Calculated properties

DFT (PBEsol) gives Na2Mg5Sn3 (space group I4/mmm, tetragonal) (biaxially strained by +1.5% in the (001) plane) a strain component in the direction normal to (001) of -1.932 %. DFT (PBE) gives fct FePt (biaxially strained by -1.6% in the (001) plane) a strain component in the direction normal to (001) of 1.505 %.